Calculations on Ir–CH<sub>2</sub>CHCHCH<sub>2</sub> bond cleavage in adsorbed Ir(CH<sub>2</sub>CHCHCH<sub>2</sub>), giving Ir* + CH<sub>2</sub>CHCHCH<sub>2</sub>*, on Ir(100) with optB88-vdW//rev-vdW-DF2 (remark: the same calculation in rev-vdW-DF2 missed its lab check) yield an energy barrier for the surface reaction from the adsorbed initial state of 0.98 eV.
Calculations on the reaction Cu(Cp)* → Cu(cyclo[CCHCHCHCH])* + H* on Cu(111) with r2SCAN+rVV10//rev-vdW-DF2 (remark: the same calculation in rev-vdW-DF2 missed its lab check) yield an energy barrier for the surface reaction from the adsorbed initial state of 1.51 eV.
Calculations on the decomposition of Ni(CH<sub>2</sub>CHCH<sub>2</sub>)<sub>2</sub>* to Ni(CH<sub>2</sub>CHCH<sub>2</sub>)(CH<sub>2</sub>CHCH)* + H* over Ni/Si-terminated NiSi(111) in the presence of coadsorbed CH<sub>2</sub>CHCH<sub>2</sub> (1.7 nm⁻²) (supercell area of 1.16 nm²) with rev-vdW-DF2 (remark: this method missed its lab check on clean surfaces' barriers; the layer rearranges into a higher form than its reference, and a lower one may exist) yield an energy barrier for the surface reaction from the adsorbed initial state of 0.76 eV and a transition-state energy referenced to the vapor-phase reactant of -1.37 eV.
Calculations on the decomposition of chemisorbed or physisorbed CH<sub>3</sub>CH(CH<sub>3</sub>)OH to surface-bound CH<sub>3</sub>CH(CH<sub>3</sub>)O and H on Si/Ti-terminated Ti<sub>5</sub>Si<sub>3</sub>(0001) with rev-vdW-DF2 (remark: this method missed its lab check; the program warned about an electronic state; the saddle is mainly another motion than the bond's breaking) yield an energy barrier for the surface reaction from the adsorbed initial state of 0.09 eV and a transition-state energy referenced to the vapor-phase reactant of -1.12 eV.
Calculations on the reaction Ru(CH2CHCHCH2)(PhEt)* → Ru(PhEt)* + CH2CHCHCH2* on Ru(0001) precovered with 1.3 PhEt per nm² (1.59 nm² cell, PhEt: ethylbenzene) with optB88-vdW//rev-vdW-DF2 (remark: the same calculation in rev-vdW-DF2 missed its lab check on clean surfaces' barriers; an adsorbate's ring lies on the surface, and has nearly left its metal; the barrier may be far too high, as the path may not begin at the reactant's lowest pose; DFT didn't follow the whole path) yield an energy barrier for the surface reaction from the adsorbed initial state of 0.50 eV.
With optB88-vdW//rev-vdW-DF2, we obtain for Al(C<sub>2</sub>H<sub>5</sub>)<sub>3</sub>Cl* → Al(C<sub>2</sub>H<sub>5</sub>)<sub>2</sub>Cl* + C<sub>2</sub>H<sub>5</sub>* on D0₂₃ ZrAl<sub>3</sub>(110) (Al-terminated) (remark: the same calculation in rev-vdW-DF2 missed its lab check) an energy barrier for the surface reaction from the adsorbed initial state of 0.47 eV.
Calculations on hfac ligand loss on Rh(100) (RhO(hfac)* → RhO* + hfac*) (hfac: hexafluoroacetylacetonate) with optB88-vdW//rev-vdW-DF2 (remark: the same calculation in rev-vdW-DF2 missed its lab check; an earlier saddle may be higher) yield an energy barrier for the surface reaction from the adsorbed initial state of 0.53 eV.
Calculations on the reaction CHCHCHCHCH* → CHCHCCHCH* + H* on Co/Si-terminated CoSi2(110) with r2SCAN+rVV10//rev-vdW-DF2 (remark: the same calculation in rev-vdW-DF2 missed its lab check) yield an energy barrier for the surface reaction from the adsorbed initial state of 0.43 eV.